DFT results

triclinic Co3NiPt4 [P1, triclinic] was studied in DFT-PBEsol, where its magnetization M equals 0.97 μB per atom.
A neutral F vacancy (next to 1 Ag, 1 F and 2 Ni) in Ni2AgZnF8 [Cmmm] (24-atom cell, from the pure elements) was studied in DFT-PBEsol (remark: not the ground state), where its formation energy E_f equals 2.52 eV.
Within r²SCAN+SOC, neutral Ca on the Cu site (site 1 of 3) in tetragonal Ca2Cu4GaSi3 [P-4m2, tetragonal] (calculated in a cell of 30 atoms) is found to have an electronic density of states near the Fermi level (within about 0.4 eV) of 0.362 states/eV per atom.
rhombohedral Ag2RuBr6 [R-3, rhombohedral] was studied in rVV10+SOC, where its magnetization M equals 0.22 μB per atom.
a tetragonal Mg4ZnSn3(110) slab [P4/mmm, tetragonal] (t_film = 6.8 Å) was studied in rev-vdW-DF2 (remark: doubtful: it includes the strain energy of another functional's geometry), where its surface energy equals 0.56 J m⁻².
Substitutional Bi on the Te site (site 7 of 8) in trigonal Sb6SeTe8 [P3m1, trigonal] (sublattice concentration 1/32) was studied in r²SCAN+D3(BJ), where its lattice constant a equals 4.242 angstrom, its mean distance between the dopant and its 3 nearest neighbours equals 3.014 angstrom and its ΔV/V (per-atom volumes) equals -0.466 %.
As substituting for Bi in MgCu4Bi [F-43m] (1 in 4) was studied in DFT-HSE06, where its electronic density of states near the Fermi level (within about 0.4 eV) equals 0.290 states/eV per atom.
Within PET-OMat-S (machine-learned potential), Mg3CuAl3Ge2 [P-62m] is found to have a lowest q = 0 optical phonon frequency ν_opt (minus sign if imaginary) of 108.1 cm-1.
Within DFT-r2SCAN, neutral Sc on the Y site in orthorhombic Y2ScNiCu2Al3 [Amm2, orthorhombic] (calculated in a cell of 36 atoms) is found to have an electronic density of states near the Fermi level (within about 0.4 eV) of 0.672 states/eV per atom.
Substitutional Cu on the Mg site (13-fold site) in hexagonal Mg6CoSn2 [P-62m, hexagonal] (sublattice concentration 1/18) was studied in DFT-PBEsol, where its energy of substitution equals 0.71 eV.
a monoclinic CaNi3Sb2(100) slab [C2/m, monoclinic] (t_film = 14.2 Å) was studied in DFT-HSE06, where its workfunction equals 4.17 eV.
Within DFT-PBEsol, a hexagonal HfNiGe(10-10) slab [P6_3mc, hexagonal] (t_film = 7.0 Å) is found to have a surface energy of 2.43 J m⁻².
orthorhombic BaLa2Ru6Sb6 [Fmmm, orthorhombic] was studied in PET-OMAD-S (machine-learned potential), where its formation energy per atom equals -0.43 eV/atom.
Within DFT-r2SCAN, substitutional In on the Sn site in tetragonal Zn2SnGeAs4 [I-4, tetragonal] (sublattice concentration 1/5) (remark: doubtful) is found to have an energy of substitution of 0.04 eV.
Within DFT (LDA), neutral C at an interstitial site in monoclinic MgY8S4 [C2/m, monoclinic] (26-atom cell, chemical potentials of the pure elements) (remark: doubtful: it includes the strain energy of another functional's geometry) is found to have a formation energy E_f of -0.88 eV.
Hf substituting for Ni in Ni2SiO4 [Fd-3m] (1 in 8) was studied in DFT-r2SCAN, where its lattice constant a equals 8.151 angstrom, its mean distance between the dopant and its 6 nearest neighbours equals 2.102 angstrom and its ΔV/V (per-atom volumes) equals 4.116 %.
Within DFT (LDA), a monoclinic Mo2As3(100) slab [P2_1/m, monoclinic] (t_film = 12.0 Å) (remark: doubtful: it includes the strain energy of another functional's geometry) is found to have a surface energy of 1.06 J m⁻².
a hexagonal GaAl2C(10-10) slab [P6_3/mmc, hexagonal] (t_film = 7.9 Å) was studied in DFT-r2SCAN, where its surface energy equals 1.42 J m⁻².
monoclinic Fr5RbH2Cl4 [Cm, monoclinic] (intermediate pair) was studied in DFT-HSE06, where its shortest Rb–Rb distance equals 4.978 angstrom.
Within DFT-PBEsol, rhombohedral TiTa2Ru4Al [R-3m, rhombohedral] (remark: without LO-TO splitting) is found to have an ω_max(Γ) of 308 cm-1.
Neutral Ti on the Li site in orthorhombic LiTiNO [Pmmn, orthorhombic] (32-atom cell, chemical potentials of the pure elements) was studied in DFT-HSE06 (remark: doubtful: it includes the strain energy of another functional's geometry), where its formation energy E_f equals -0.64 eV.
Within MS-B86bl, monoclinic VH4O2Cl2 [C2/m, monoclinic] (remark: not the ground state; doubtful: it relaxed to a cell whose proportions differ from the given one's by over 8%) is found to have a largest atomic spin magnetic moment of 2.681 μ_B.
Substitutional Cl on the Cu site in rhombohedral perovskite LaCuO3 (sublattice concentration 1/8) was studied in PBEsol+DMFT, where its largest local d moment surviving at long times in the paramagnet equals 0.260 μ_B and its maximum instantaneous local moment of a d shell equals 0.957 μ_B.
Within DFT-PBEsol, orthorhombic Ba2Au4Ga3Sb [C222, orthorhombic] is found to have an electronic density of states near the Fermi level (within about 0.4 eV) of 0.496 states/eV per atom.